polar orthorhombic Hf0.5Zr0.5O2 (space group Pca2_1) with 6.25% of the cations replaced by Al and 6.25% by Ta, (001) film, -2% biaxial strain, Hf14Zr14Al2Ta2O64 SQS cell, homogeneous polarization switching with polar and spacer layers interchanged by r2SCAN meta-GGA (remark: not checked against measurements) -> switching barrier 68.9 meV per formula unit, energy of the reversed state relative to the start, with the dopants left in place 10.1 meV per formula unit, spontaneous polarization (half the charge switched along c) 54.9 μC/cm²
(Mg, Hf)-codoped w-AlN with Mg on 16.7% and Hf on 16.7% of cation sites, (0001) film, -3% biaxial strain, one Al32Mg8Hf8N48 SQS, lowest-barrier unconstrained switching path found, 48 f.u. by HSE06 on r²SCAN+rVV10 geometries (remark: not checked against measurements) -> switching barrier 66.2 meV per formula unit
polar orthorhombic (Pca21) HfO2 with Ti on 12.5% of the cation sites, (111) film at +2% biaxial strain, one quasi-random Hf28Ti4O64 cell, uniform polarization reversal through the tetragonal structure by r²SCAN+rVV10 (remark: not checked against measurements; the tetragonal structure is distorted) -> switching barrier 54.8 meV per formula unit, energy of the reversed state relative to the start, with the dopants left in place 9.6 meV per formula unit, spontaneous polarization (half the charge switched along c) 44.4 μC/cm², spontaneous polarization (normal to the film) 25.4 μC/cm²
Cd-doped wurtzite ZnO with Cd on 25% of cation sites, (0001) film, +1% biaxial strain, one Zn36Cd12O48 SQS, lowest-barrier unconstrained switching path found, 48 f.u. by r²SCAN+rVV10 (remark: not checked against measurements) -> switching barrier 54.0 meV per formula unit
polar orthorhombic (Pca21) ZrO2 with Ti on 12.5% of the cation sites, (001) film at 0% biaxial strain, one quasi-random Zr28Ti4O64 cell, uniform polarization reversal with oxygen crossing the cation planes, through Pbcm by DFT (PBEsol) (remark: not checked against measurements) -> switching barrier 109.0 meV per formula unit, energy of the reversed state relative to the start, with the dopants left in place 0.2 meV per formula unit, spontaneous polarization (half the charge switched along c) 69.8 μC/cm²
Pca2₁ HfO2 with 6.25% Gd on cation sites, compensated by vacancies on 1.56% of O sites, (111) film, +3% biaxial strain, one Hf30Gd2O63 SQS, lowest-barrier unconstrained switching path found, 32 f.u. by r2SCAN meta-GGA (remark: not checked against measurements) -> switching barrier 21.2 meV per formula unit
Si-doped wurtzite Al0.75Sc0.25N with Si on 6.25% of cation sites and charge-compensating vacancies on 2.08% of cation sites, film orientation (0001), biaxial strain 0%, one Al32Sc12Si3N48 SQS, switching path: uniform, via layered hexagonal by r2SCAN meta-GGA (remark: not checked against measurements) -> switching barrier 294.0 meV per formula unit, energy of the reversed state relative to the start, with the dopants left in place -0.6 meV per formula unit, spontaneous polarization (half the charge switched along c) 116.9 μC/cm²
ZrO2 (polar orthorhombic, No. 29) doped with La on 3.12% of cation sites and Cl on 1.56% of anion sites, stress-free cell, one SQS of composition Zr31LaO63Cl, uniform +P to -P reversal, polar ↔ spacer layers by DFT (PBEsol) (remark: not checked against measurements; another path to the same state is lower) -> switching barrier 91.7 meV per formula unit
polar orthorhombic (Pca21) ZrO2 with uncompensated vacancies on 1.56% of the O sites, (111) film at 0% biaxial strain, Zr32O63 cell, uniform polarization reversal with oxygen crossing the cation planes, through Pbcm by DFT-LDA (remark: not checked against measurements) -> switching barrier 125.7 meV per formula unit, energy of the reversed state relative to the start, with the dopants left in place 0.2 meV per formula unit, spontaneous polarization (half the charge switched along c) 64.9 μC/cm²
Pca2₁ Hf0.5Zr0.5O2 with 3.12% Be on cation sites, compensated by vacancies on 1.56% of O sites, (001) film, -2% biaxial strain, Zr16Hf15BeO63 SQS cell, homogeneous polarization switching with polar and spacer layers interchanged by r²SCAN+rVV10 (remark: not checked against measurements) -> switching barrier 57.9 meV per formula unit, energy of the reversed state relative to the start, with the dopants left in place 13.1 meV per formula unit, spontaneous polarization (half the charge switched along c) 53.6 μC/cm²
Dy-doped wurtzite AlN with Dy on 25% of cation sites, zero stress, one Al36Dy12N48 SQS supercell, coherent switching path through the planar layered-hexagonal structure by DFT-LDA (remark: not checked against measurements) -> switching barrier 206.5 meV per formula unit, energy of the reversed state relative to the start, with the dopants left in place 10.0 meV per formula unit, spontaneous polarization (half the charge switched along c) 114.3 μC/cm²
Hf0.5Zr0.5O2 (polar orthorhombic, No. 29) doped with La on 3.12% of cation sites and F on 1.56% of anion sites, unstressed, one Zr16Hf15LaO63F SQS, uniform polarization inversion, polar → tetragonal → reversed polar by r2SCAN meta-GGA (remark: not checked against measurements) -> switching barrier 57.7 meV per formula unit, energy of the reversed state relative to the start, with the dopants left in place 2.8 meV per formula unit, spontaneous polarization (half the charge switched along c) 49.5 μC/cm²
polar orthorhombic HfO2 (space group Pca2_1) with 9.38% of the cations replaced by Y and 9.38% by V, fully relaxed, one Hf26Y3V3O64 SQS, lowest unconstrained polarization switching pathway found for 32 f.u. by r²SCAN+rVV10 (remark: not checked against measurements; the path passes a structure below both polar states) -> switching barrier 23.8 meV per formula unit
Al0.75Sc0.25N (wurtzite), O content 6.25% of anion sites, compensating cation vacancies 2.08% of cation sites, (0001) film, -1% biaxial strain, one Al35Sc12N45O3 SQS, lowest-barrier unconstrained switching path found, 48 f.u. by DFT-LDA (remark: not checked against measurements) -> switching barrier 73.1 meV per formula unit
(Sr, Ge)-codoped w-AlN with Sr on 12.5% and Ge on 12.5% of cation sites, zero stress, one Al36Sr6Ge6N48 SQS supercell, coherent switching path through the planar layered-hexagonal structure by r2SCAN meta-GGA (remark: not checked against measurements) -> switching barrier 351.4 meV per formula unit, energy of the reversed state relative to the start, with the dopants left in place -11.7 meV per formula unit, spontaneous polarization (half the charge switched along c) 126.7 μC/cm²
wurtzite Al0.75Sc0.25N with Zn on 8.33% of the cation sites and Hf on 8.33% of the cation sites, stress-free, one quasi-random Al28Sc12Hf4Zn4N48 cell, uniform polarization reversal through the layered hexagonal structure by DFT (PBEsol) (remark: not checked against measurements) -> switching barrier 49.5 meV per formula unit, energy of the reversed state relative to the start, with the dopants left in place 4.9 meV per formula unit, spontaneous polarization (half the charge switched along c) 106.5 μC/cm²
Pca2₁ Hf0.5Zr0.5O2 with 3.12% Zn on cation sites, compensated by vacancies on 1.56% of O sites, (111) thin film, in-plane biaxial strain +2%, one Zr16Hf15ZnO63 quasirandom supercell, homogeneous ferroelectric switching along the Pbcm path in which O²⁻ penetrates the cation planes by HSE06 on r²SCAN+rVV10 geometries (remark: not checked against measurements) -> switching barrier 179.7 meV per formula unit
Pca2₁ HfO2 with 6.25% Er on cation sites, compensated by vacancies on 1.56% of O sites, (001) film, +2% biaxial strain, Hf30Er2O63 SQS cell, homogeneous polarization switching with polar and spacer layers interchanged by HSE06 on r²SCAN+rVV10 geometries (remark: not checked against measurements; the path passes a structure below both polar states; probably an upper bound; may be too low, as this method's own top may lie elsewhere) -> switching barrier 10.3 meV per formula unit
wurtzite Al0.67Sc0.33N with Y on 16.7% of the cation sites, (0001) film at 0% biaxial strain, one quasi-random Al24Sc16Y8N48 cell, uniform polarization reversal through the layered hexagonal structure by HSE06 on r²SCAN+rVV10 geometries (remark: not checked against measurements) -> switching barrier 172.0 meV per formula unit
polar orthorhombic HfO2 (space group Pca2_1) with 6.25% of the cations replaced by Sc and 6.25% by V, stress-free cell, one SQS of composition Hf28Sc2V2O64, uniform +P to -P reversal, polar ↔ spacer layers by HSE06 on r²SCAN+rVV10 geometries (remark: not checked against measurements; may be too low, as this method's own top may lie elsewhere; another path to the same state is lower) -> switching barrier 10.5 meV per formula unit
Pca2₁ HfO2 with 3.12% Be on cation sites, compensated by vacancies on 1.56% of O sites, (111) epitaxial film, biaxial strain of -2%, alloy modelled by one Hf31BeO63 SQS, spatially uniform switching via a tetragonal structure by DFT (PBEsol) (remark: not checked against measurements; the tetragonal structure is distorted) -> switching barrier 47.5 meV per formula unit, energy of the reversed state relative to the start, with the dopants left in place -3.5 meV per formula unit, spontaneous polarization (half the charge switched along c) 53.9 μC/cm²
Ge-doped wurtzite ZnO with Ge on 2.08% of cation sites and charge-compensating vacancies on 2.08% of cation sites, fully relaxed, one Zn46GeO48 SQS, lowest unconstrained polarization switching pathway found for 48 f.u. by r2SCAN meta-GGA (remark: not checked against measurements) -> switching barrier 54.2 meV per formula unit
(Sr, Hf)-codoped w-AlN with Sr on 4.17% and Hf on 4.17% of cation sites, zero stress, one Al44Sr2Hf2N48 SQS supercell, coherent switching path through the planar layered-hexagonal structure by r2SCAN meta-GGA (remark: not checked against measurements) -> switching barrier 248.2 meV per formula unit, energy of the reversed state relative to the start, with the dopants left in place 12.4 meV per formula unit, spontaneous polarization (half the charge switched along c) 128.1 μC/cm²
polar orthorhombic (Pca21) ZrO2 with Sc on 6.25% of the cation sites and Mo on 3.12% of the cation sites, stress-free, one quasi-random Zr29Sc2MoO64 cell, lowest unconstrained path found for polarization reversal in 32 formula units by DFT-LDA (remark: not checked against measurements) -> switching barrier 30.5 meV per formula unit
Pca2₁ Hf0.5Zr0.5O2 with 3.12% Sr on cation sites, compensated by vacancies on 1.56% of O sites, (111) film, +3% biaxial strain, one Zr16Hf15SrO63 SQS, lowest-barrier unconstrained switching path found, 32 f.u. by r²SCAN+rVV10 (remark: not checked against measurements; the saddle is unconfirmed) -> switching barrier 11.1 meV per formula unit
(Sr, Ge)-codoped w-AlN with Sr on 4.17% and Ge on 4.17% of cation sites, zero stress, one Al44Sr2Ge2N48 SQS supercell, coherent switching path through the planar layered-hexagonal structure by r²SCAN+rVV10 (remark: not checked against measurements) -> switching barrier 283.1 meV per formula unit, energy of the reversed state relative to the start, with the dopants left in place 5.2 meV per formula unit, spontaneous polarization (half the charge switched along c) 132.2 μC/cm²
Pca2₁ ZrO2 with 6.25% La on cation sites, compensated by vacancies on 1.56% of O sites, (001) thin film, in-plane biaxial strain +1%, one Zr30La2O63 quasirandom supercell, homogeneous ferroelectric switching along the Pbcm path in which O²⁻ penetrates the cation planes by HSE06 on r²SCAN+rVV10 geometries (remark: not checked against measurements) -> switching barrier 163.0 meV per formula unit
Pca21-phase Hf0.5Zr0.5O2 doped with 3.12% La and 3.12% Gd (cation-site basis) and containing 1.56% compensating O vacancies (O-site basis), zero stress, one Hf15Zr15LaGdO63 SQS supercell, coherent switching, oxygen moving across the cation planes, Pbcm pathway by DFT (PBEsol) (remark: not checked against measurements) -> switching barrier 140.3 meV per formula unit, energy of the reversed state relative to the start, with the dopants left in place -3.0 meV per formula unit, spontaneous polarization (half the charge switched along c) 65.8 μC/cm²
(Mg, Zr)-codoped w-GaN with Mg on 16.7% and Zr on 16.7% of cation sites, film orientation (0001), biaxial strain +2%, one Ga32Mg8Zr8N48 SQS, switching path: uniform, via layered hexagonal by DFT (PBEsol) (remark: not checked against measurements) -> switching barrier 223.2 meV per formula unit, energy of the reversed state relative to the start, with the dopants left in place -0.8 meV per formula unit, spontaneous polarization (half the charge switched along c) 108.5 μC/cm²
o-Hf0.5Zr0.5O2 (Pca2₁, polar), (011) thin film, in-plane biaxial strain -1%, one Hf16Zr16O64 quasirandom supercell, homogeneous ferroelectric switching along the Pbcm path in which O²⁻ penetrates the cation planes by r²SCAN+rVV10 (remark: not checked against measurements) -> switching barrier 149.0 meV per formula unit, spontaneous polarization (half the charge switched along c) 66.3 μC/cm², spontaneous polarization (normal to the film) 47.3 μC/cm²
polar orthorhombic HfO2 (space group Pca2_1) with 6.25% of the cations replaced by Ba and 12.5% by Ta, stress-free cell, one SQS of composition Hf26Ta4Ba2O64, uniform +P to -P reversal, polar ↔ spacer layers by r²SCAN+rVV10 (remark: not checked against measurements) -> switching barrier 53.2 meV per formula unit, energy of the reversed state relative to the start, with the dopants left in place -5.4 meV per formula unit, spontaneous polarization (half the charge switched along c) 49.1 μC/cm²
polar orthorhombic (Pca21) Hf0.5Zr0.5O2 with Ga on 12.5% of the cation sites and compensating vacancies on 3.12% of the O sites, (001) film at -2% biaxial strain, one quasi-random Hf14Zr14Ga4O62 cell, uniform polarization reversal with the polar and spacer layers swapping roles by DFT (PBEsol) (remark: not checked against measurements) -> switching barrier 47.6 meV per formula unit, energy of the reversed state relative to the start, with the dopants left in place 46.4 meV per formula unit, spontaneous polarization (half the charge switched along c) 46.0 μC/cm²